At the r2SCAN+rVV10 level, the rhombohedral Mg2Ba6Sb2Te5(10-17) surface in R-3m shows a surface energy of 0.56 J/m2. At the r²SCAN level, the tetragonal BeAg2SiSe4(101) surface in I-4 shows a surface energy of 0.36 J/m2. At the r²SCAN level, the tetragonal Mo2B(001) surface in I4/mcm shows a surface energy of 3.00 J/m2. At the r²SCAN level, the tetragonal PdRb2GeO4(112) surface in P42/m shows a surface energy of 0.70 J/m2. At the r²SCAN level, the trigonal AlFe2(01-11) surface in P-3m1 shows a surface energy of 2.08 J/m2. According to r²SCAN, the hexagonal Mn6Sr5NaO18(10-11) surface in P63 has a surface energy of 1.12 J/m2. According to r2SCAN+rVV10, the orthorhombic PtRbCs5Te2(011) surface in Pnma (remark: perhaps lowered by a distortion) has a surface energy of 0.26 J/m2. At the r²SCAN level, the monoclinic V2Ba2O7(110) surface in C2/m shows a surface energy of 0.53 J/m2.